Calculated properties

Within r2SCAN, TlCuUS4 (P21/m) is found to have a magnetisation of 0.10 T and a spin polarisation at Fermi level of 48 %.

Within r²SCAN+U, V<sub>3</sub>ZnO<sub>8</sub> (Iba2) is found to have a magnetisation of 0.079 T.

Within r2SCAN, AmBa<sub>2</sub>SbO<sub>6</sub> (R-3) is found to have a magnetisation of 0.45 T.

PtIr<sub>2</sub>Fe (I-4m2) was studied in r2SCAN, where its magnetisation equals 0.77 T and its spin polarisation at Fermi level equals -17 %.

Within r2SCAN, Ga<sub>11</sub>CuCo<sub>4</sub> (P2/m) is found to have a magnetisation of 0.080 T and a spin polarisation at Fermi level of -28 %.

UHg<sub>3</sub>Te<sub>2</sub>Br<sub>6</sub> (C2/m) was studied in r²SCAN+U, where its magnetisation equals 0.054 T.

Within r2SCAN, Sc<sub>3</sub>Mg<sub>4</sub>Si<sub>8</sub>O<sub>24</sub> (P2) is found to have a magnetisation of 0.001 T and a spin polarisation at Fermi level of 49 %.

Ir<sub>2</sub>LaSb<sub>2</sub> (P4/nmm) was studied in r2SCAN, where its magnetisation equals 0.041 T and its spin polarisation at Fermi level equals 12 %.

Within r2SCAN, Cu<sub>2</sub>UCeAs<sub>2</sub>O<sub>2</sub> (P4mm) is found to have a magnetisation of 0.21 T and a spin polarisation at Fermi level of 76 %.

Within r2SCAN, SnNi<sub>12</sub>Mn<sub>3</sub> (P4/mmm) is found to have a magnetisation of 1.10 T and a spin polarisation at Fermi level of -27 %.

Within r2SCAN, Ni4CuAl (P-1) is found to have a magnetisation of 0.19 T and a spin polarisation at Fermi level of -38 %.

Within r2SCAN, Ni5Rh4Cu (C2/m) is found to have a magnetisation of 0.74 T and a spin polarisation at Fermi level of -61 %.